We ran r2SCAN meta-GGA on an O–Si defect pair (O(i)–Si(Al)) in sapphire (alumina) (charge -1, atom: O with 4 Al at 1.86 to 1.97 Å and 3 O at 2.16 to 2.28 Å, part of the defect) and found that its ground-state partial charge on oxygen from Bader analysis is -1.66 e and its Bader charge difference Δq of O (defective minus pristine crystal) is 0.01 e.
We ran r2SCAN on r2SCAN+rVV10 geometries on an O atom (in C4H11O3Si; bonded to C and Si) of the adsorbed product of the step O-Si(OEt)3* + H2O → O-Si(OH)(OEt)2* + EtOH (earlier: Si(OEt)4 binds at O-H and loses OEt as EtOH) on amorphous SiO2 surface with OH at an areal density of 4.1 nm⁻² (at a coverage of 0.69/nm²) (remark: one small patch, and a learned potential made the glass; the surface is metastable, as it has a lower form; the product may have lower forms) and found that its Bader effective charge of oxygen in the ground state is -1.39 e, its Q_Bader of O (final state, incl. core-hole charge) is -0.77 e and its extra electrons in the adsorbate's Bader volumes with the core hole relative to the ground state (overestimate of charge transfer) is 0.09.
When N at an interstitial site (N(i)) in baddeleyite-type hafnium oxide (defect charge -1, O site with CN = 3, host d(O–Hf) = 2.04–2.14 Å) is calculated with r2SCAN meta-GGA, the net atomic charge from Bader analysis for one O atom 3.1 Å from the center of the defect is -1.29 e, the net atomic charge from Bader analysis for one Hf atom 3.1 Å from the center of the defect is 2.65 e, the net atomic charge from Bader analysis for one O atom 3.2 Å from the center of the defect is -1.30 e, the net atomic charge from Bader analysis for one O atom 3.3 Å from the center of the defect is -1.36 e, the net atomic charge from Bader analysis for one O atom 3.5 Å from the center of the defect is -1.29 e and the net atomic charge from Bader analysis for one O atom 3.6 Å from the center of the defect is -1.34 e.
When a vacancy–F defect pair (VTi–FO) in anatase titanium dioxide in I41/amd, No. 141 (defect charge of -3) is calculated with r2SCAN meta-GGA, the mean Bader charge per atom for 2 O atoms lying 2.1 Å from the defect center is -0.99 e, the net atomic charge from Bader analysis for one Ti atom 2.2 Å from the center of the defect is 2.32 e, the net atomic charge from Bader analysis for one Ti atom 2.3 Å from the center of the defect is 2.31 e, the mean Bader charge per atom for 2 O atoms lying 2.5 Å from the defect center is -1.01 e, the mean Bader charge per atom for 4 O atoms lying 3.1 Å from the defect center is -1.18 e and the net atomic charge from Bader analysis for one O atom 3.5 Å from the center of the defect is -1.05 e.
We ran r2SCAN on r2SCAN+rVV10 geometries on a surface O atom (bonded to H and 3 Mo; 0.2 Å above the adsorbate-free surface's top heavy atom) beside reacted hexafluoroacetylacetone (enol) (split into C5HF6O2 (on Mo) and H (on O)) on O-covered Mo(110) (0.50 ML, threefold sites, 2×1) (at a coverage of 0.89/nm²) (remark: other products may be lower) and found that its Bader effective charge of oxygen in the ground state is -1.28 e and its Q_Bader of O (final state, incl. core-hole charge) is -1.03 e.
We ran r2SCAN meta-GGA on interstitial H next to interstitial O in monoclinic ZrO2 in P21/c (charge -1, atom: O with 1 H at 0.97 Å, 3 Zr at 2.19 to 2.38 Å and 6 O at 2.32 to 2.65 Å, part of the defect) and found that its ground-state partial charge on oxygen from Bader analysis is -1.32 e.
We ran r2SCAN on r2SCAN+rVV10 geometries on an O atom (in Cl3HOTa; bonded to H and Ta) of the adsorbed product of the step O-TaCl4* + H2O → O-TaCl3(OH)* + HCl (earlier: TaCl5 binds at O-H and loses Cl as HCl) on amorphous InGaZnO4 with 6.9 OH per nm² (coverage 0.86 per nm²) (remark: one small patch, and a learned potential made the glass; the surface is metastable, as it has a lower form; the product may have lower forms) and found that its Bader effective charge of oxygen in the ground state is -1.15 e, its Q_Bader of O (final state, incl. core-hole charge) is -0.90 e and its extra electrons in the adsorbate's Bader volumes with the core hole relative to the ground state (overestimate of charge transfer) is 0.21.
When a Ta–Al defect pair (TaSn–AlSn) in rutile tin dioxide in P42/mnm, No. 136 (charge 0, atom: O with 1 Ta at 1.95 Å, 1 Al at 2.08 Å and 1 Sn at 2.10 Å, 1.9 Å from the defect) is calculated with r2SCAN meta-GGA, the ground-state partial charge on oxygen from Bader analysis is -1.30 e and the Bader charge difference Δq of O (defective minus pristine crystal) is -0.01 e.
We ran r2SCAN on r2SCAN+rVV10 geometries on an O atom (in CH3O2; bonded to C, and to Si of the surface) of reacted HCOOH (turned into CH3O2 (with H from the slab, on Si)) on Si(100)-(2×1) with two H atoms per dimer, one at each end (at a coverage of 0.85/nm²) (remark: other products may be lower) and found that its Bader effective charge of oxygen in the ground state is -1.40 e, its Q_Bader of O (final state, incl. core-hole charge) is -0.81 e and its extra electrons in the adsorbate's Bader volumes with the core hole relative to the ground state (overestimate of charge transfer) is 0.22.
When migration of the O interstitial in cubic aluminum in Fm-3m, No. 225 (at the top of the highest barrier on the 3D diffusion pathway, 4 Al neighboring O) is calculated with r2SCAN meta-GGA, the Bader charge on O is -1.86 e and the O Bader volume is 12.8 Å³.
When Zn on the La site (ZnLa) in hexagonal lanthanum oxide in P-3m1, No. 164 (charge -1, atom: O with 1 Zn at 2.14 Å and 4 La at 2.32 to 3.22 Å, 2.1 Å from the defect) is calculated with r2SCAN meta-GGA, the ground-state partial charge on oxygen from Bader analysis is -1.36 e and the Bader charge difference Δq of O (defective minus pristine crystal) is 0.01 e.
We ran r2SCAN on r2SCAN+rVV10 geometries on a surface O atom (bonded to 3 Ir, and to Ga of the adsorbate; level with the adsorbate-free surface's top heavy atom) beside intact adsorbed GaEt3 on Ir(111) surface with a 1/4 ML (2×2) oxygen overlayer in fcc hollow sites (at a coverage of 0.98/nm²) (remark: at best metastable, as a reacted form is lower) and found that its Bader effective charge of oxygen in the ground state is -0.95 e and its Q_Bader of O (final state, incl. core-hole charge) is -0.71 e.
We ran r2SCAN meta-GGA on a Si–O defect pair (SiAs–OAs) in zinc blende gallium arsenide in F-43m, No. 216 (charge 0, atom: O with 3 Ga at 2.02 Å, part of the defect) and found that its ground-state partial charge on oxygen from Bader analysis is -1.17 e.
When Mg on Hf's site next to a vacancy of O in HfZrO4 in Pc (polar orthorhombic phase, Hf and Zr in alternate (001) planes, charge 0, on the O site with 2 Hf at 2.04 to 2.13 Å and 1 Zr at 2.17 Å) is calculated with r2SCAN meta-GGA, the net atomic charge from Bader analysis for one O atom 2.0 Å from the center of the defect is -1.38 e, the mean Bader charge per atom for 2 O atoms lying 2.4 Å from the defect center is -1.35 e, the net atomic charge from Bader analysis for one O atom 2.5 Å from the center of the defect is -1.36 e, the mean Bader charge per atom for 2 O atoms lying 2.8 Å from the defect center is -1.35 e, the net atomic charge from Bader analysis for one O atom 3.1 Å from the center of the defect is -1.33 e and the net atomic charge from Bader analysis for one Zr atom 3.2 Å from the center of the defect is 2.63 e.
We ran r2SCAN meta-GGA on Hf on the Mg site (HfMg) in B1 magnesium oxide (defect charge of +2) and found that its mean Bader charge per atom for 6 O atoms lying 2.1 Å from the defect center is -1.56 e and its mean Bader charge per atom for 9 Mg atoms lying 3.1 Å from the defect center is 1.67 e.
We ran r2SCAN meta-GGA on F on O's site next to N on O's site in rutile GeO2 in P42/mnm (charge 0) and found that its net atomic charge from Bader analysis for one O atom 5.0 Å from the center of the defect is -1.30 e.
We ran r2SCAN on r2SCAN+rVV10 geometries on an O atom (bonded to C, and to 2 Ru of the surface; accepting an H bond from O) of intact adsorbed hexafluoroacetylacetone (enol) on O-precovered Ru(0001) (0.25 ML, hcp sites, 2×2) (at a coverage of 0.99/nm²) and found that its Bader effective charge of oxygen in the ground state is -1.04 e, its Q_Bader of O (final state, incl. core-hole charge) is -0.71 e and its extra electrons in the adsorbate's Bader volumes with the core hole relative to the ground state (overestimate of charge transfer) is 0.70.
When O at an interstitial site (O(i)) in cubic hafnium nitride in Fm-3m, No. 225 (most favorable position, O surrounded by 4 Hf and 4 N atoms) is calculated with r2SCAN meta-GGA, the Bader charge on O is -1.25 e and the O Bader volume is 7.4 Å³.
When a surface O atom (bonded to 3 In, and to Hf of the adsorbate; 0.1 Å above the adsorbate-free surface's top heavy atom) beside the adsorbed product of the step HfCl4 → HfCl3* + Cl* on bare bixbyite In2O3(111) (coverage 0.56 per nm²) is calculated with r2SCAN on r2SCAN+rVV10 geometries (remark: the product may have lower forms), the Bader effective charge of oxygen in the ground state is -1.29 e and the Q_Bader of O (final state, incl. core-hole charge) is -0.82 e.
When a vacancy of O next to a vacancy of Si in ZrSiO4 in I41/amd (charge -2, atom: O with 2 Zr at 1.92 to 2.02 Å, 1.7 Å from the defect) is calculated with r2SCAN meta-GGA, the ground-state partial charge on oxygen from Bader analysis is -1.18 e and the Bader charge difference Δq of O (defective minus pristine crystal) is 0.30 e.